AgGaSnO2 (P-3, No. 147) was studied in r2SCAN+rVV10, where its volume per atom equals 15 Å^3/atom.

Within r2SCAN+rVV10, Zn3In2N4 (P6_3/mmc, No. 194) is found to have a volume per atom of 13 Å^3/atom.